{"formula": "MnAgSeF2", "sg": "P4/mmm, No. 123", "xc": "DFT (r2SCAN)", "reflectance (450 nm) [%]": 9, "reflectance (550 nm) [%]": 5, "reflectance (633 nm) [%]": 53, "reflectance (650 nm) [%]": 55}
{"formula": "NiGa3 intermetallic", "sg": "Cmcm, No. 63", "xc": "DFT (r2SCAN)", "reflectance (450 nm) [%]": 65, "reflectance (550 nm) [%]": 65, "reflectance (633 nm) [%]": 66, "reflectance (650 nm) [%]": 66}